Simulation summary

HISS predicts that a two-Hf-backed O dangling-bond trap near the amorphous HfO2/single-layer MoS2 interface (at a depth of 1.2 Å in amorphous HfO2 from interface 2) (remark: one site in one model; a metastable level in HSE06; the same calculation in HSE06 missed its lab check) has an E(0/-1) − Ev, 1L-MoS2 of 0.28 eV.
r²SCAN predicts that an ordered substitutional alloy with W occupying 1/16 of the Mo sites in Mo (Im-3m) (Mo15W (Pm-3m), neutral cell, [100] uniaxial tension with lateral and shear stresses relaxed) (remark: not checked against measurements; earlier instabilities weren't tested; too small to tell from the k-mesh's error) has a relative change in ideal tensile strength (ITS) compared with the undoped material of -0.1 %.
HSE06 on r2SCAN geometries gives a Ga atom (bonded to 6 O at 1.89 to 2.12 Å) in a-Ga-Zn-O (cation ratio Ga:Zn = 5:1) (quenched sample no. 8, free of defects) (remark: such values missed their lab check; a learned potential made the glass; the sign means little, as η is near 1) a ⁷¹Ga quadrupolar coupling constant C_Q of -17.0 MHz.
PBEsol on r2SCAN geometries gives Pd migration by the vacancy mechanism in MoP (P-6m2) (on P's site, paired with a vacancy of P) (remark: not checked against measurements) a solute–vacancy binding enthalpy at 0 K (positive when the pair is bound) of 0.03 eV.
PBE0-D3(BJ)/SMD//B3LYP-D4 gives the aqueous cleavage of the Ge-Ge bond of GeH3-GeH3 (a cluster model of germanium) by HF2⁻ with NH4⁺ (3 additional explicit water molecules, 1 M preassociated etchant, direct pathway without an adduct, not the lowest pathway found) (remark: this method missed its lab check; rough, as a constrained structure stands in for a saddle; ωB97M-V's barriers for Ge and SiGe are far above those from measured etch rates) a Gibbs free energy barrier at 25 °C (largest rise from the reactants or any preceding minimum) of 152.9 kJ mol⁻¹.
rev-vdW-DF2 predicts that Rh(acac)(cod) adsorbed on Rh(211) precovered with 7.3 CO per nm² (1.78 nm² cell, acac: acetylacetonate, cod: 1,5-cyclooctadiene) has a net atoms-in-molecules (AIM) charge of the adsorbate of 0.32 e, a work function shift upon adsorption of -1.51 eV and a wavenumber of the stiffest harmonic adsorbate mode of 3083 1/cm.
DD-RSH-CAM predicts that Ba_{Mg} in ordered Mg0.5Zn0.5O (Pmc21) (ordered alloy) has a highest thermodynamically stable charge state of 2 e and a minimum stable charge state of 0.00 e.
r2SCAN+rVV10 gives a vacuum-separated ZrO2 (111) slab containing 5 cation planes and constructed from the non-centrosymmetric orthorhombic structure (space group Pca2_1) (c is the polar axis, 3 O exchanged for 2 N, 1× per 46 Å² on each surface) (remark: not checked against measurements; includes the effect of the field from its faces' net charge) an excess stress per surface in the direction of the 7.17 Å cell edge (positive values tensile) of 3.84 N/m, a half the slab's total excess 2D stress perpendicular to the 7.17 Å lattice vector (tensile positive) of 1.78 N/m and an abs. excess shear stress (per face, along the 7.17 Å cell axis) of 0.35 N/m.
r2SCAN+rVV10 gives the band of the bend of CH bonded to two C and Ru (the 2nd highest in wavenumber of 5 such; 2 modes per cell) at the reacting site after the step RuCp2 → C10H9Ru* + H* (RuCp2 dissociates at a C-H bond of a ring) on Ru(0001) + 1/4 ML O (hcp hollows, 2×2) (slab model with a cell area of 1.0 nm²) (remark: not checked against measurements; the product may have lower forms) an infrared band strength per cell for out-of-plane polarisation of 0.2 km/mol.
r2SCAN+rVV10 with PBEsol's Born charges and ε∞ gives (Mg, Nb) co-doped SrZrO3 perovskite (1 Mg and 2 Nb on Zr sites per 8 f.u.) (lowest-energy ordering found, zero-stress cell, space group P-1, pseudocubic lattice parameters a ≤ b ≤ c, single domain at 0 K under fixed strain) (remark: this method missed its lab check) an average static dielectric constant of 43.8, a static relative permittivity along the a axis of 45.8, a static relative permittivity along the b axis of 45.0 and a static permittivity parallel to the c axis of 40.5.
r²SCAN gives Sr_{La} in rhombohedral AlLaO3 (R-3c) an unpaired-electron count n_unp at a net charge of 0 of 1 and an unpaired-electron count n_unp at a net charge of -1 of 0.0.
r²SCAN gives an O atom (bonded to 1 In, 1 Ga and 2 Zn at 1.87 to 2.30 Å) in amorphous indium gallium zinc oxide with an atomic ratio of In:Ga:Zn = 3:1:1 (quenched sample no. 8, free of defects) (remark: such values missed their lab check; a learned potential made the glass; the sign means little, as η is near 1) a C_Q(¹⁷O) of -1.89 MHz and an asymmetry parameter η of the electric field gradient tensor of 0.93.
r2SCAN+rVV10 gives the ligand transfer F* + Sn(acac)2 → acac* + SnF(acac), which hands acac to the added Zr atom (originally bonded to 6 F) on (100) surface of β-ZrF4 with one ZrF4 unit added (in-plane supercell area: 1.54 nm2) (remark: the product has a lower form) a ΔE_ZPE for the reaction, from isolated reactants to isolated products of -0.01 eV.
r²SCAN predicts that a Zn atom (bonded to 5 O; 3.96 Å from the defect) at an O vacancy (charge 0; the missing O was bonded to 4 Zn; nearest metals Zn at 1.6 Å, Zn at 1.6 Å, Zn at 1.7 Å, Zn at 2.1 Å and Ga at 3.5 Å) in amorphous indium gallium zinc oxide with an atomic ratio of In:Ga:Zn = 5:1:6 (remark: not checked against measurements; a learned potential made the glass; with the core hole its sign may differ) has an initial-state Zn 1s binding energy relative to the average for zinc in the defect-free film of -0.42 eV and an initial-state chemical shift of the Zn 1s XPS binding energy from the same atom's defect-free value of -0.15 eV.
LAK on r2SCAN geometries predicts that SiGe (F-43m) with Zn on 1.56% of the Ge sites (3.7×10²⁰ cm⁻³) (ordered alloy, periodic array of neutral dopants, at the undoped r2SCAN lattice, no spin-orbit coupling) (remark: not checked against measurements) has an energy separation of the L valley from the lowest conduction band minimum in the undoped crystal of 0.451 eV and a doping shift ΔEL − ΔEc of the CB valley at L relative to the band edge of -0.006 eV.
HSE06 on r2SCAN geometries predicts that an O atom (neighbours Ga at 1.88 Å (which has 4 O), Zn at 1.95 Å (4 O), Zn at 1.99 Å (4 O), Zn at 2.24 Å (5 O); 2.49 Å from the defect) at an O vacancy with one H 2.4 Å away (charge -1; as H on metal; the missing O was bonded to 4 Zn; the metals nearest to the vacant site are Zn at 1.6 Å, Zn at 1.6 Å, Zn at 1.8 Å, Zn at 2.3 Å and Zn at 3.2 Å) in a-Ga-Zn-O (cation ratio Ga:Zn = 1:5) (remark: such values missed their lab check; a learned potential made the glass; the structure isn't a minimum in HSE06; it may ionize in a larger cell; metals trap two of the electrons, and in HSE06 such forms are almost never as stable as charge +1) has a C_Q(¹⁷O) of -3.52 MHz and an asymmetry parameter η of the electric field gradient tensor of 0.57.